A Ga atom (bonded to 4 O at 1.85 to 1.87 Å) in amorphous InGaZnO4 (cooled at 3 K/ps) (defect-free, quenched sample 8) was studied in HSE06 on r2SCAN geometries (remark: such values missed their lab check; a learned potential made the glass), where its quadrupole coupling C_Q of ⁷¹Ga equals 10.1 MHz. the oxidative attack of aqueous HO2⁻ on the Ge–Sn bond of the GeH3–SnH3 cluster model of GeSn (explicit solvation by 3 extra H2O, etchant conc. 1 M, nonconcerted oxidation, alternate mechanism to the lowest found) was studied in r2SCAN-D4/SMD//B3LYP-D4 (remark: this method missed its lab check), where its Gibbs energy barrier at 25 °C (largest rise from the reactants or any minimum reached first) equals 68.7 kJ/mol. Within ωB97M-V//ωB97X-D3(BJ), the gas-phase dissociative electron attachment e⁻ + HtBu-amd → (CH3)2CNHC(CH3)NC(CH3)3 + CH3⁻ (parent molecule: N,N'-di-tert-butylacetamidine) (remark: not checked against measurements) is found to have a thermochemical threshold energy at 0 K of 3.48 eV. Within r2SCAN ΔSCF on r2SCAN+rVV10 geometries, a Hf atom (bonded to 4 N, and to 2 F of the surface) of intact adsorbed Hf(NMe2)4 on fluorinated (-111) face of monoclinic-phase HfO2 carrying 18.3 fluorine atoms per square nanometer (adsorbate coverage of 0.76 per nm²) (remark: its lab check passed, but had no case like this; the surface is metastable, as it has a lower form; its calibration, in a metal, may not carry over; a bond of the surface opens; less sure for a transition metal in a compound) is found to have a core-level Hf 4f7/2 binding energy (from the vacuum level of the adsorbate-free surface, calibrated to one measured line) of 23.09 eV. gaseous CdMe2 (name: dimethylcadmium) was studied in ωB97X-D3(BJ), where its zero-point energy equals 1.922 eV. The reaction HfCp(NMe2)3 → Hf(C5H5)(NMe2)2* + NMe2* (HfCp(NMe2)3 = (cyclopentadienyl)tris(dimethylamido)hafnium) at a full inhibitor layer of 1,2,4-triazole (bound by triazole → C2H3N3*; 3.8 per nm²), less one molecule per cell, on clean Ru(0001) surface (simulation cell cross-section 1.57 nm²) was studied in optB88-vdW//r2SCAN+rVV10 (remark: not checked against measurements), where its reaction energy (from the separated reactants to the adsorbed products) equals -0.77 eV. Within B3LYP-D4/C-PCM, the first transition state in the aqueous cleavage of the Hf-N bond of Hf(OH)3-NHHf(OH)3 (a cluster model of the oxidised surface of a nitride of Hf) by HCl (3 further explicit waters, etchant at 1 mol/L, its parts already together, a path on which the metal first binds the new group; at this point: Hf-Cl forms) is found to have a Hf-N distance (bond to the leaving group) of 2.226 Å, a magnitude of the imaginary frequency of 34 cm-1, a Hf-Cl distance (forming bond) of 3.294 Å and an angle between the forming bond and the bond to the leaving group of 115 degrees. Within B2GP-PLYP-D3(BJ)//ωB97X-D3(BJ), the gas-phase dissociative ionization e⁻ + MoCp(allyl)(CO) → MoCp(CO) + allyl⁺ + 2 e⁻ (remark: not checked against measurements; a ground state's spin is unsure; spin-contaminated) is found to have a thermochemical threshold energy at 0 K of 11.60 eV. A C dopant on an O site neighboring the H interstitial (C_O–H_i) in beta-gallia (No. 12) (charge +1, on the O site with 3 Ga at 1.84 to 1.94 Å, atom: C with 1 O at 1.61 Å and 3 Ga at 1.93 to 1.98 Å, part of the defect) was studied in HSE06 ΔSCF on r2SCAN geometries (remark: such values missed their lab check), where its core-level C 1s binding-energy shift (relative to interstitial C at charge +4) equals -8.32 eV. Within r2SCAN+rVV10, Nb/1H-MoS2 free-standing monolayer with two adjacent top-face S monovacancies (one Nb atom) (adsorption from the upper side, relaxed) (remark: this method missed its lab check) is found to have a height above the sheet's mid-plane of 1.90 Å. Within r2SCAN+rVV10, the 8-cation-layer unsupported (100) slab of anatase TiO2 (space group I41/amd) (2×1 supercell, 4 × (NH substituted for O) per 72 Å² cell on each surface) (remark: not checked against measurements) is found to have a mean bond length of N bound to 3 cations (inside the film) of 1.89 Å and a mean Bader charge of N bound to 3 cations (inside the film) of -1.34 e. Within GGA-PBEsol, the band of the antisymmetric deformation of SiH3 bonded to O (2 modes per cell) at the reacting site after the step O-H* + SiH3(NiPr2) → O-SiH3* + HNiPr2 on SiO2(101) (α-cristobalite, 4.9 single silanols/nm²) (supercell cross-section 1.6 nm²) (remark: such values missed their lab check in r2SCAN+rVV10; the product may have lower forms) is found to have a harmonic wavenumber (intensity-weighted mean) of 915 cm-1.